orthorhombic As2Si, sheet, 3 layers; r2SCAN+D4; conduction band minimum below the vacuum level: 3.92 eV
rhombohedral CsPrS2(11-20) surface (space group R-3m, No. 166), 4.2 Å film; HSE06 (remark: doubtful: this k-mesh is coarse for a metal); conduction band minimum below the vacuum level: 1.44 eV
monoclinic BBr3Cl2Sc4(0 1 0) surface (space group C2/m, No. 12), 7.2 Å film; HSE06 (remark: doubtful); conduction band minimum below the vacuum level: 2.42 eV
SrZnO2 (space group P3121), (10-10) surface, 16.3 Å film; HSE06; conduction band minimum below the vacuum level: 1.73 eV
monoclinic Lu2O7Si2(0 1 0) surface (space group P2_1/c, No. 14), 15.9 Å film; HSE06; conduction band minimum below the vacuum level: 2.05 eV
monoclinic NiO3Si(0 0 1) surface (space group C2/c, No. 15), 9.7 Å film; HSE06 (remark: doubtful: the cells may differ in a second way, such as a distortion that only some of them made, so their differences needn't come from the stated change); conduction band minimum below the vacuum level: 4.05 eV
monoclinic Ge2Se10Sn3 (space group C2/m, No. 12), sheet, 2 layers; PBEsol+D3(BJ); conduction band minimum below the vacuum level: 5.43 eV
rutile GeO2(1 0 0) surface (space group P4_2/mnm, No. 136), 6.6 Å film; PBEsol; conduction band minimum below the vacuum level: 6.07 eV
rhombohedral Bi2CdK4(11-20) surface (space group R-3m, No. 166), 9.1 Å film; HSE06; conduction band minimum below the vacuum level: 2.75 eV
trigonal CdCrIO6(11-20) surface (space group P312, No. 149), 5.1 Å film; r2SCAN (remark: not the ground state); conduction band minimum below the vacuum level: 5.20 eV
Ba2Si3O8 (space group P21/c), (100) surface, 12.4 Å film; HSE06; conduction band minimum below the vacuum level: 1.11 eV
rhombohedral Al3InP3Sb(11-20) surface (space group R3m, No. 160), 8.1 Å film; optPBE-vdW; conduction band minimum below the vacuum level: 4.24 eV
Ca2WO5 (space group C2), (001) surface, 10.7 Å film; HSE06; conduction band minimum below the vacuum level: 1.25 eV
monoclinic AlCuSSe(0 1 0) surface (space group Cc, No. 9), 11.5 Å film; HISS; conduction band minimum below the vacuum level: 3.40 eV
HfSSe3Sn, neutral Se vacancy (site 2 of 3) in a sheet, 24-atom cell; HISS (remark: doubtful); conduction band minimum below the vacuum level: 4.84 eV
LiLuSTe (space group P3m1), (11-20) surface, 10.2 Å film; AM05; conduction band minimum below the vacuum level: 2.90 eV
trigonal Cd2P2Ra(11-20) surface (space group P-3m1, No. 164), 8.8 Å film; PBEsol; conduction band minimum below the vacuum level: 3.20 eV
orthorhombic CdTe(1 0 0) surface (space group Pmmn, No. 59), 11.5 Å film; PBEsol+D3; conduction band minimum below the vacuum level: 4.00 eV [observed: CdTe (zinc blende, F-43m): electron affinity = 4.28 eV (300 K)]
tetragonal AgGaS4Zn2(1 0 0) surface (space group I-42m, No. 121), 8.2 Å film; HISS; conduction band minimum below the vacuum level: 4.22 eV
InGaNAs (space group Cm), (010) surface, 9.2 Å film; PBEsol; conduction band minimum below the vacuum level: 4.47 eV
trigonal Cl6NaRb2Rh(10-10) surface (space group P-3m1, No. 164), 12.0 Å film; HSE06; conduction band minimum below the vacuum level: 2.87 eV
BiGeScTe4, sheet; r2SCAN (remark: doubtful); conduction band minimum below the vacuum level: 4.99 eV
monoclinic Bi2GeSe5Sn(0 1 0) surface (space group Cm, No. 8), 8.7 Å film; SCAN+rVV10; conduction band minimum below the vacuum level: 4.47 eV
cotunnite (PbCl2) (space group Pnma), (110) surface, 3.6 Å film; PBEsol; conduction band minimum below the vacuum level: 3.22 eV